DFT results

At the hybrid DFT (HSE06) level, the (As_{Ga}–Be_{Ga}) defect complex in ZB GaAs (charge 0, spin 1/2, about Cs symmetry, nucleus: As with 1 Be at 2.29 Å, 2 Ga at 2.47 Å and 1 As at 2.54 Å, 4.31 Å from the atom with the most spin) shows a ⁷⁵As NQCC of 154 MHz, a η_EFG of 0.55, a net spin within the atom's Voronoi cell of 0.177 electrons, a s-orbital spin population in the atom's PAW sphere of 0.006 electrons and a p-orbital spin population in the atom's PAW sphere of 0.093 electrons.